Computed values

We ran GGA-PBEsol on In_{Au} in FeSi-type AuBe (dopant: In, 25%) and found that its density of states within about 0.4 eV of the Fermi level is 0.223 states/eV per atom.